When V_O defect in the interface region of a-HfO2 on a-In3GaZn2O8 (4.4 Å from interface 1 in a-HfO2, coordinated by 3 Hf) is calculated with HSE06 (remark: one site in one model; one charge is only metastable; the glass itself may hold the carrier; this method missed its lab check), the ε(+1/0) − E_VBM, a-In3GaZn2O8 is 3.08 eV, the trap level (+1/0) below E_C of a-In3GaZn2O8 is -0.82 eV, the ε(+1/0) − E_VBM, a-HfO2 is 3.54 eV and the trap level (+1/0) below E_C of a-HfO2 is 2.01 eV.

When the reaction MoO2Cl2 → MoO2Cl* + Cl* on a-HfO2 (6.7 OH/nm²) (10 Pa gas pressure, 1.19 nm² cell) is calculated with transition-state theory on rev-vdW-DF2//r2SCAN+rVV10 (remark: this method missed its lab check on sticking probabilities; a higher saddle may lie on the way; one patch of a glass that a learned potential made; other bonds change too; the saddle may be that of another motion), the log10[k(250 °C)/s⁻¹] for the adsorbed precursor state reacting is 12.0.

When thiophene adsorbed on 4H-SiC(0001), with one OH on each top Si atom (undissociated, 1.02 molecules/nm²) is calculated with RPBE-D3//r2SCAN+rVV10 (remark: not checked against measurements; an idealized termination), the E_ads (negative for stable adsorption) is -0.38 eV.

We ran LAK on r2SCAN geometries on the F-43m SiGe host with bismuth incorporated at 3.12% of the silicon lattice positions (7.3×10²⁰ cm⁻³) (ordered alloy, periodically repeated neutral dopants, lattice constants fixed at the undoped r2SCAN values, no SOC) (remark: not checked against measurements) and found that its dopant scattering strength for electrons 0.04 eV from the band edge at scattering vector 0.57 Å⁻¹, as rms matrix element times cell volume is 52 eV Å³.

We ran rev-vdW-DF2 on dissociation of adsorbed AlH3(N(CH3)3) into adsorbed AlH2(N(CH3)3) and an adsorbed H atom on the (110) surface of Mo (remark: this method puts whole depositions too far uphill) and found that its surface reaction energy ΔE, each adsorbate in its own cell is -0.13 eV.

We ran r2SCAN-D4//ωB97X-D3(BJ) on gas-phase Co(CO)2(NO)⁺ production via e⁻ + Co(CO)3(NO) → Co(CO)2(NO)⁺ + CO + 2e⁻ (remark: not checked against measurements) and found that its minimum energy thermochemically required for the reaction at 0 K is 10.03 eV.

When the reaction of Si(OH)3(OGe(OH)3) with H2O2 in water to yield Ge(OH)3(OOH) and Si(OH)4 (1 M in pure H2O, no dissociation, no explicit solvent waters) is calculated with r2SCAN-D4/SMD//B3LYP-D4 (remark: checked against only a few measurements), the change in Gibbs energy on reaction at 25 °C is 13.1 kJ/mol.

When a cobalt-for-aluminum substitution (Co_{Al}) in sapphire (aluminum oxide) is calculated with r2SCAN with HSE06 band edges (remark: less sure for a partly filled d or f shell; the host's gap may be too narrow; this method missed its lab check), the (1+/0) thermodynamic transition level above the valence band edge is 1.61 eV, the (1+/0) thermodynamic transition level below the conduction band edge is 6.50 eV, the (0/1−) thermodynamic transition level above the valence band edge is 3.98 eV, the (0/1−) thermodynamic transition level below the conduction band edge is 4.13 eV, the (1−/2−) thermodynamic transition level above the valence band edge is 6.76 eV and the (1−/2−) thermodynamic transition level below the conduction band edge is 1.35 eV.

We ran HSE06 + Boltzmann transport with a constant mean free path on hexagonal WNiP2 (No. 194) (at the r2SCAN equilibrium geometry) (remark: not checked against measurements) and found that its transverse orbital magnetoresistance ratio averaged over three axes for field times mean free path of 100 T nm is 1.4 %, its transverse orbital magnetoresistance ratio averaged over three axes for field times mean free path of 1000 T nm is 71 %, its three-axis-averaged longitudinal orbital magnetoresistance at Bλ = 100 T·nm is 0.68 % and its three-axis-averaged longitudinal orbital magnetoresistance at Bλ = 1000 T·nm is 16 %.

When the aqueous cleavage of the Si-O bond of Si(NHSiH3)(OSiH3)(OH)-OSiH3 (a cluster model of silicon oxynitride) by acid hydrolysis with H3O⁺ (3 further explicit waters, etchant at 1 mol/L, associative path) is calculated with ωB97M-V/SMD//B3LYP-D4 (remark: this method missed its lab check), the gas-phase electronic component of the free-energy barrier at 25 °C is -76.3 kJ/mol, the continuum solvation contribution to ΔG‡ at 25 °C is 57.3 kJ/mol, the ZPE part of the Gibbs barrier (25 °C) is 15.1 kJ/mol, the thermal enthalpy part of the Gibbs energy barrier at 25 °C is -3.9 kJ/mol and the entropic contribution (−TΔS‡) to the Gibbs free energy of activation at 25 °C is 63.0 kJ/mol.

When the band of the bend of OH bonded to two Ga (mixed with the bend of OH bonded to Ga; the 5th highest in wavenumber of 6 such; 5 modes per cell) on hydroxylated β-Ga2O3(010), with 5.8 terminal OH and 5.8 bridging OH per nm² (1.4 nm² cell) is calculated with r2SCAN+rVV10 (remark: such values missed their lab check in r2SCAN+rVV10; noisy force constants), the harmonic vibrational frequency of the band's lowest mode is 821 cm^-1, the harmonic vibrational frequency of the band's highest mode is 871 cm^-1, the harmonic frequency ω seen with the IR field perpendicular to the surface plane is 836 cm^-1 and the infrared absorption wavenumber (harmonic approx., in-plane field) is 848 cm^-1.

We ran HSE06 ΔSCF on r2SCAN geometries on a complex of a silicon-for-arsenic substitution and a hydrogen interstitial (Si_{As}–H_{i}) in zinc-blende gallium(III) arsenide (charge 0, atom: As with 4 Ga at 2.41 to 2.47 Å, 3.2 Å from the defect) (remark: such values missed their lab check; one k-point can split like atoms by about 0.3 eV) and found that its ΔE_B(As 3d) relative to the perfect crystal is 0.14 eV.

We ran rev-vdW-DF2 on CoSi(100) slab with Co/Si termination and a NH adsorbate layer (1.17 nm² surface supercell) (remark: not checked against measurements; the surface itself rearranges; at best metastable in rev-vdW-DF2) and found that its mean formation energy per adsorbate at 15.4 per nm², against NH3(g) and H2(g) is 0.48 eV, its mean formation energy per adsorbate at 16.2 per nm², against NH3(g) and H2(g) is 0.51 eV and its mean formation energy per adsorbate at 17.1 per nm², against NH3(g) and H2(g) is 0.55 eV.

When the reaction Si-O + HCl → Si-Cl + H-O of one molecule with one Si-O bond in porous organosilicate glass (SiCOH) with two methyl groups to three Si (modelled as Si27C18O45H54) (at one 1.62 Å bond picked as typical, with the attacked Si bonded to 3 O and 1 C, and the leaving O to 2 Si at an angle of 150° to the bond) is calculated with r2SCAN+rVV10 (remark: barely checked against measurements; the glass is a bond-switching model; probably about 0.2 eV too low, to judge by coupled cluster on molecules), the transition-state energy relative to the gas-phase molecule and pristine glass is 1.12 eV and the E_TS − E(lowest state of the molecule beside the bond) is 1.54 eV.

When one Ni atom on free-standing graphene with a six-atom hole (one ring) whose 6 rim atoms are replaced by O is calculated with rev-vdW-DF2 on r2SCAN+rVV10 geometries (remark: the same calculation in r2SCAN+rVV10 missed its lab check; the saddle is unconfirmed), the saddle-point energy for passing through, measured from the free-atom limit is -0.31 eV and the relative energy of the pass-through transition state (zero: adatom on pristine sheet) is 1.20 eV.

We ran binary-encounter-Bethe (BEB) theory on Hartree-Fock orbitals with an ωB97M-V threshold on gaseous Ta(CF3)F4 (name: tetrafluoro(trifluoromethyl)tantalum) (remark: not checked against measurements; Hartree-Fock's electronic state may differ from DFT's) and found that its electron-impact ionisation rate coefficient for Maxwellian electrons at kT = 2 eV is 2.3e-17 m³/s, its electron-impact ionisation rate coefficient for Maxwellian electrons at kT = 3 eV is 3.2e-16 m³/s, its electron-impact ionisation rate coefficient for Maxwellian electrons at kT = 5 eV is 3.9e-15 m³/s and its electron-impact ionisation rate coefficient for Maxwellian electrons at kT = 10 eV is 3.6e-14 m³/s.